{"compound": "RuSn2", "space_group": "I4/mcm", "system": "(100) surface plane, 6.4 Å film", "method": "PBEsol", "DOS near E_F (about ±0.2 eV) [states/eV per atom]": 0.443}
{"compound": "V3C", "space_group": "Pnma", "system": "(010) surface, 13.1 Å film", "method": "PBEsol", "DOS near E_F (about ±0.2 eV) [states/eV per atom]": 0.968}
{"compound": "LaMg9Y2", "space_group": "R-3m", "system": "substitutional K on the La site, 1 in 4", "method": "PBEsol", "substitutional energy [eV]": 1.01}
{"compound": "CuPSr", "space_group": "P-6m2", "system": "(11-20) surface plane, 10.1 Å film", "method": "HISS+SOC", "theoretical E_g [eV]": 0.99}